Compound & Functional & Remark & Length of the newly formed Mo–Si bond in the first product [angstrom] & Mayer bond index for the Mo-Si bond formed in the first product & Hirshfeld partial charge on the Mo atom of the first product [e] \\
\hline
gas-phase silylation Mo(CH2CHCH2)Cp(CO)2 + Si2Cl6 → Mo(SiCl3)Cp(CO)2 + SiCl3CH2CHCH2 & ωB97X-D3(BJ) & an atom bridges the metal and another atom in the product & 2.36 & 0.98 & 0.26 \\